Simulation summary

hexagonal La5Au3 (P6_3/mcm) | r²SCAN | absorption of a small sphere in water (400 to 700 nm) 26 μm²/μm³ | absorption of a small sphere in water (700 to 1350 nm) 4.1 μm²/μm³
monoclinic Ce3Si2S8I (C2/c) | r²SCAN | energy of formation -1.71 eV/atom